Calculations on gaseous Rh(dmae)⁺ (doublet, cation of: (2-dimethylaminoethoxo)rhodium) with ωB97X-D3(BJ) yield a distance between the rhodium and oxygen atoms of 1.823 Å, a distance between the rhodium and nitrogen atoms of 2.040 Å and a nitrogen–rhodium–oxygen angle of 87 deg.

With ωB97X-D3(BJ), we obtain for the reactant complex of the gas-phase protolysis Rh(acac)3 + CH3OH → Rh(CH3O)(acac)2 + Hacac (singlet; Hacac: acetylacetone (enol), acac: acetylacetonate) a rhodium–oxygen distance for the bond that the reaction cleaves of 2.00 Å, a Mayer bond order (MBO) of the Rh–O bond cleaved during the reaction of 1.04, a hydrogen–oxygen distance for the bond that the reaction cleaves of 0.97 Å, a Mayer bond order (MBO) of the H–O bond cleaved during the reaction of 0.94, a Rh–O distance (bond formed in the reaction) of 4.09 Å and a Rh-O MBO (bond formed on reaction) of 0.00.

Calculations on the transition state of the gas-phase ligand exchange Rh(acac)3 + AlH3 → RhH(acac)2 + AlH2(acac) (singlet path; acac: acetylacetonate) with ωB97X-D3(BJ) yield a d(Rh–O) of the breaking bond of 1.96 Å, a Mayer bond order of the scissile rhodium–oxygen bond of 0.88, a d(Al–H) of the breaking bond of 1.62 Å, a Mayer bond order of the scissile aluminum–hydrogen bond of 0.74, a d(Rh–H) of the forming bond of 2.21 Å and a MBO of the forming Rh–H bond of 0.26.

With ωB97X-D3(BJ), we obtain for gaseous RhOI (name: iodooxorhodium) a distance between the rhodium and oxygen atoms of 1.652 Å, a distance between the rhodium and iodine atoms of 2.502 Å and an iodine–rhodium–oxygen angle of 120 deg.

With ωB97X-D3(BJ), we obtain for the product complex of the gas-phase protolysis Rh(acac)3 + HCl → Rh(acac)2Cl + Hacac (singlet; Hacac: acetylacetone (enol), acac: acetylacetonate) a rhodium–oxygen distance for the bond that the reaction cleaves of 2.06 Å, a Mayer bond order (MBO) of the Rh–O bond cleaved during the reaction of 0.29, a hydrogen–chlorine distance for the bond that the reaction cleaves of 4.17 Å, a Mayer bond order (MBO) of the H–Cl bond cleaved during the reaction of 0.00, a Rh–Cl distance (bond formed in the reaction) of 2.31 Å and a Rh-Cl MBO (bond formed on reaction) of 0.89.

Calculations on the reactant complex of the gas-phase ligand exchange Rh(C2H4)2(acac) + Al(CH3)3 → Rh(C2H4)2(CH3) + Al(acac)(CH3)2 (singlet; acac: acetylacetonate) with ωB97X-D3(BJ) yield a rhodium–oxygen distance for the bond that the reaction cleaves of 2.09 Å, a Mayer bond order (MBO) of the Rh–O bond cleaved during the reaction of 0.54, an aluminum–carbon distance for the bond that the reaction cleaves of 1.98 Å, a Mayer bond order (MBO) of the Al–C bond cleaved during the reaction of 1.02, a Rh–C distance (bond formed in the reaction) of 3.05 Å and a Rh-C MBO (bond formed on reaction) of 0.07.

With ωB97X-D3(BJ), we obtain for the gas-phase formation of Rh(CH3O)(PF3)2 and HCl from RhCl(PF3)2 and CH3OH by protonolysis a Rh-O distance (new bond, first product) of 1.98 Å, a Mayer bond order between the newly bonded Rh and O atoms in the first product of 0.64, a q_Rh (Hirshfeld, product 1) of 0.11 e, a r_H–Cl (new bond in product 2) of 1.28 Å and a Mayer bond order between the newly bonded H and Cl atoms in the second product of 0.99.

With ωB97X-D3(BJ), we obtain for the transition state of the gas-phase silylation Rh(hfac)(CO)2 + Si2H6 → Rh(SiH3)(CO)2 + SiH3OC(CF3)(CHC(CF3)(O)) (singlet path, step 1 of 2; hfac: hexafluoroacetylacetonate) a rhodium–oxygen distance for the bond that the reaction cleaves of 2.06 Å, a Mayer bond order (MBO) of the Rh–O bond cleaved during the reaction of 0.69, an interatomic distance for the Si–Si bond that undergoes cleavage of 2.44 Å, a MBO of the breaking Si–Si bond of 0.74, a Rh–Si distance (bond formed in the reaction) of 2.63 Å and a Rh-Si MBO (bond formed on reaction) of 0.40.

Calculations on gaseous Rh(hfac)(C2H4)2⁺ (doublet, cation of: bis(ethylene)(hexafluoroacetylacetonato)rhodium) with ωB97X-D3(BJ) yield a Rh–O distance (center to ligand) of 1.997 Å, a Rh–C distance (center to ligand) of 2.229 Å, a C2H4-Rh-C2H4 angle of 98 degrees, a smallest C2H4-Rh-O angle of 85 degrees, a largest C2H4-Rh-O angle of 177 degrees and an O–Rh–O angle of 92 deg.

With ωB97X-D3(BJ), we obtain for the product complex of the gas-phase ligand exchange Rh(C2H4)2(acac) + AlH3 → RhH(C2H4)2 + AlH2(acac) (singlet; acac: acetylacetonate) a rhodium–oxygen distance for the bond that the reaction cleaves of 2.56 Å, a Mayer bond order (MBO) of the Rh–O bond cleaved during the reaction of 0.06, an aluminum–hydrogen distance for the bond that the reaction cleaves of 3.41 Å, a Mayer bond order (MBO) of the Al–H bond cleaved during the reaction of 0.00, a Rh–H distance (bond formed in the reaction) of 1.50 Å and a Rh-H MBO (bond formed on reaction) of 0.95.

With ωB97X-D3(BJ), we obtain for gaseous RhOBr (name: bromooxorhodium) a distance between the rhodium and oxygen atoms of 1.649 Å, a distance between the rhodium and bromine atoms of 2.345 Å and a bromine–rhodium–oxygen angle of 127 deg.

With ωB97X-D3(BJ), we obtain for an intermediate of the gas-phase ligand exchange Rh(acac)(cod) + BH3 → RhH(cod) + BH2OC(CH3)(CHC(CH3)(O)) (singlet, with both the old and the new bonds; acac: acetylacetonate, cod: 1,5-cyclooctadiene) a rhodium–oxygen distance for the bond that the reaction cleaves of 2.08 Å, a Mayer bond order (MBO) of the Rh–O bond cleaved during the reaction of 0.23, a boron–hydrogen distance for the bond that the reaction cleaves of 1.27 Å, a Mayer bond order (MBO) of the B–H bond cleaved during the reaction of 0.76, a Rh–H distance (bond formed in the reaction) of 1.89 Å and a Rh-H MBO (bond formed on reaction) of 0.20.

Calculations on the gas-phase oxygen transfer RhCl(PF3) + N2O → RhOCl(PF3) + N2 with ωB97X-D3(BJ) yield a Rh-O distance (new bond, first product) of 1.73 Å, a Mayer bond order between the newly bonded Rh and O atoms in the first product of 1.58 and a q_Rh (Hirshfeld, product 1) of 0.38 e.

With ωB97X-D3(BJ), we obtain for the product complex of the gas-phase silylation Rh(hfac)(CO)2 + SiH4 → Rh(SiH3)(CO)2 + Hhfac (singlet; Hhfac: hexafluoroacetylacetone (enol), hfac: hexafluoroacetylacetonate) a rhodium–oxygen distance for the bond that the reaction cleaves of 2.96 Å, a Mayer bond order (MBO) of the Rh–O bond cleaved during the reaction of 0.07, a hydrogen–silicon distance for the bond that the reaction cleaves of 5.05 Å, a Mayer bond order (MBO) of the H–Si bond cleaved during the reaction of 0.00, a Rh–Si distance (bond formed in the reaction) of 2.38 Å and a Rh-Si MBO (bond formed on reaction) of 0.84.

Calculations on gaseous Rh(dmap)3 (dmap: 1-dimethylamino-2-propoxo) with PBE0-D3(BJ) yield a Rh-O bond length (central atom to ligand) of 1.968 Å, a Rh-N bond length (central atom to ligand) of 2.247 Å, an IAO atomic charge at the Rh centre of 1.02 e and a Q_Bader of the central Rh of 1.24 e.

With ωB97X-D3(BJ), we obtain for the transition state of the gas-phase ligand exchange Rh(acac)(cod) + Si2H6 → RhH(cod) + CH3C(O)CHC(CH3)OSiH2SiH3 (singlet path; acac: acetylacetonate, cod: 1,5-cyclooctadiene) a d(Rh–O) of the breaking bond of 2.10 Å, a Mayer bond order of the scissile rhodium–oxygen bond of 0.41, a d(Si–H) of the breaking bond of 1.57 Å, a Mayer bond order of the scissile silicon–hydrogen bond of 0.62, a d(Rh–H) of the forming bond of 1.72 Å and a MBO of the forming Rh–H bond of 0.34.